Simulation summary

We ran HSE06 on F on O's site next to La on Hf's site in monoclinic HfO2 (P21/c) (charge -1, spin 1/2, on the O site with 3 Hf at a mean 2.08 Å, about C1 symmetry, nucleus: Hf with 7 O at 2.05 to 2.23 Å, 3.36 Å from the atom with the most spin) (remark: hardly checked against measurements for such a metal; this charge is never the stable one; the orbital term is left out, and may be large; the isotropic part lacks core polarization) and found that its principal ¹⁷⁷Hf hyperfine value (smallest in size) is 16.2 MHz, its principal ¹⁷⁷Hf hyperfine value (middle in size) is 18.7 MHz and its principal ¹⁷⁷Hf hyperfine value (largest in size) is 19.1 MHz.